Crystal; Symmetry; Case; Theory; Remark; IP [eV]; lab value
wurtzite carborundum(10-10) slab; -; top layer SiC, then SiC, from the bulk band edges; r²SCAN; -; 5.8; SiC (cubic, F-43m): ionisation energy 7 eV (photoemission threshold)
Ag2Te4O11(010) slab; P-1; top layer half a plane of O, then half a plane of O and O, from the bulk band edges; HSE; -; 8.1; -
Th(C2O4)2·2H2O; C2/c; (100) surface, ending in H over H, half a plane of O and O, from the bulk band edges; HSE; -; 7.6; -
rutile germanium oxide(110) slab; P42/mnm; top layer O, then Ge2O2, from the bulk band edges; r²SCAN; -; 8.4; -
Ag2ScGaSe4(110) slab; I-4; top layer AgGaSe2, then Se, from the bulk band edges; r²SCAN+rVV10; -; 6.2; -
beta-RbMnCl3·2H2O(021) slab; -; top layer Cl0.5H (out of ClH), then half a plane of RbMnClH2O2, 0.5 Cl (out of ClH) and ClH, from the bulk band edges; HSE; -; 6.8; -
SrAg2SiSe2S2(100) slab; C2; top layer Ag, then SeS, from the bulk band edges; HSE; -; 4.9; -
La7GdO12(111) slab; I212121; top layer O, then 2 O, from the bulk band edges; r²SCAN; -; 5.3; -
triclinic cupric tungstate(101) slab; P-1; top layer O, then O, from the bulk band edges; HSE; -; 9.4; -
beta-V2O5; P21/m; (10-2) surface, ending in half a plane of O over O (out of VO), O, V, V (out of VO), half a plane of O and O, from the bulk band edges; r²SCAN+rVV10; -; 9.2; -
BaLaMgRuO6(100) slab; I-4; top layer half a plane of O, then half a plane of O and BaLaMgRuO2, from the bulk band edges; r²SCAN; -; 5.5; -
NaTmS2; R-3m; (10-14) surface, ending in S over NaTm, from the bulk band edges; HSE; 4f levels left out; 5.8; -
stannic fluoride(101) slab; I41/amd; top layer F, then F and 2 F, from the bulk band edges; r²SCAN; -; 11.0; -
SrNi2V2O8; I41cd; (100) surface, ending in V over O, from the bulk band edges; HSE; -; 7.8; -
Ba2ErCl7(102) slab; P21/c; top layer 2 Cl, then Cl, from the bulk band edges; HSE; 4f levels left out; 8.2; -
LiSr4B3N6(211) slab; Im-3m; top layer half a plane of N, then half a plane of Sr2B2, N, half a plane of N and LiSr2B, from the bulk band edges; HSE; -; 4.5; -